formula  system  functional  remark  result
a-SiO2 slab with 4.1 surface OH per nm²  reaction O-H* + SiH3Me → O-SiH2Me* + H2 (SiH3Me = methylsilane), 1.45 nm² periodic slab, gas held at 10 Pa  transition-state theory on optB88-vdW//r²SCAN+rVV10  r2SCAN+rVV10 missed its lab check on sticking probabilities; one patch of a glass that a learned potential made; the slab has a lower form  E_a(from adsorbed state, 250 °C) in the Arrhenius rate law 1.39 eV; common logarithm of the forward reaction rate coefficient (per second, from the adsorbed state) at 250 °C -2.6; log10 of the reverse rate constant in s⁻¹ at 250 °C -12.4; log10 of the reactive sticking probability at 250 °C -12.4
a-Si3N4 with 4.3 NH2/nm² and 4.3 NH/nm²  reaction N-H* + HfCl4 → N-HfCl3* + HCl at a full inhibitor layer of acetic acid (bound by AcOH + NH2* → C2H3O2* + NH3; 4.3 per nm²), less one molecule per cell,, 1.16 nm² periodic slab, gas held at 10 Pa  transition-state theory on HSE06-D3(BJ)//r²SCAN+rVV10  not checked against measurements; its edge-sharing tetrahedra may be unusually reactive; one patch of a glass that a learned potential made; the slab has a lower form; with estimated vibrations  E_a(from adsorbed state, 250 °C) in the Arrhenius rate law 1.58 eV; common logarithm of the forward reaction rate coefficient (per second, from the adsorbed state) at 250 °C -2.1; log10 of the reverse rate constant in s⁻¹ at 250 °C 12.1; log10 of the reactive sticking probability at 250 °C 0.0
bare tungsten(110)  reaction SiH2(NEt2)2 → SiH(NEt2)2* + H* (SiH2(NEt2)2 = bis(diethylamino)silane) at a full inhibitor layer of aniline (bound by aniline → C6H6N* + ½ H2; 2.0 per nm²), less one molecule per cell,, 1.48 nm² periodic slab, gas held at 10 Pa  transition-state theory on optB88-vdW//r²SCAN+rVV10  not checked against measurements; with estimated vibrations  E_a(from adsorbed state, 250 °C) in the Arrhenius rate law 0.18 eV; common logarithm of the forward reaction rate coefficient (per second, from the adsorbed state) at 250 °C 11.3; log10 of the reverse rate constant in s⁻¹ at 250 °C 11.5; log10 of the reactive sticking probability at 250 °C 0.0
a-HfO2 slab with 6.7 surface OH per nm²  reaction O-H* + Hf(NMe2)4 → O-Hf(NMe2)3* + HNMe2 (Hf(NMe2)4 = tetrakis(dimethylamido)hafnium) at a full inhibitor layer of bis(dimethylamino)dimethylsilane (bound by SiMe2(NMe2)2 + H* → SiC4H12N* + C2H7N; 1.7 per nm²), 1.19 nm² periodic slab, gas held at 10 Pa  transition-state theory on rev-vdW-DF2//r²SCAN+rVV10  not checked against measurements; from a constrained structure, not a true saddle; includes a rearrangement of the surface; one patch of a glass that a learned potential made; the top may be a constrained point on the way into the layer; with estimated vibrations  E_a(from adsorbed state, 250 °C) in the Arrhenius rate law 1.37 eV; common logarithm of the forward reaction rate coefficient (per second, from the adsorbed state) at 250 °C -5.7; log10 of the reverse rate constant in s⁻¹ at 250 °C 1.1; log10 of the reactive sticking probability at 250 °C -18.7
bare ruthenium(0001)  reaction Ru(dmpd)2 → C14H21Ru* + H* (by C-H scission; Ru(dmpd)2 = bis(2,4-dimethylpentadienyl)ruthenium) at a full inhibitor layer of acetic acid (bound by AcOH → C2H3O2* + ½ H2; 7.6 per nm²), less one molecule per cell,, 1.57 nm² periodic slab, gas held at 10 Pa  transition-state theory on optB88-vdW//r²SCAN+rVV10  not checked against measurements; with estimated vibrations  E_a(from adsorbed state, 250 °C) in the Arrhenius rate law 1.79 eV; common logarithm of the forward reaction rate coefficient (per second, from the adsorbed state) at 250 °C -4.9; log10 of the reactive sticking probability at 250 °C -17.7
a-Al2O3 slab with 7.2 surface OH per nm²  reaction C3H7Cl2Si* + H2 → C3H8Cl2Si + H* at a full inhibitor layer of trichloro(propyl)silane (bound by Si(nPr)Cl3 + H* → SiC3H7Cl2* + HCl; 2.7 per nm²), 1.11 nm² periodic slab, gas held at 10 Pa  transition-state theory on HSE06-D3(BJ)//r²SCAN+rVV10  r2SCAN+rVV10 missed its lab check on layers' densities and losses; a higher saddle may lie on the way; one patch of a glass that a learned potential made; other bonds change too; the slab has a lower form  E_a(from adsorbed state, 250 °C) in the Arrhenius rate law 2.04 eV; common logarithm of the forward reaction rate coefficient (per second, from the adsorbed state) at 250 °C -9.6; log10 of the reverse rate constant in s⁻¹ at 250 °C 5.9; log10 of the reactive sticking probability at 250 °C -21.9